| Compound | System | Theory | Remark | Shortest distance from the molecule's Mo to the surface's Ru [Å] | Shortest distance from the molecule's C to the surface's Ru [Å] | Elongation of the molecule's most stretched Mo-C bond on adsorption [%] | Net Bader charge of the adsorbed molecule [e] |
|---|---|---|---|---|---|---|---|
| bare Ru(0001) surface | Mo(C6H6)2 adsorbed, 1.01 nm² supercell | r²SCAN+rVV10 | crowded by its periodic images; the adsorbed molecule has a nearly broken bond | 2.49 | 2.18 | 143 | -0.14 |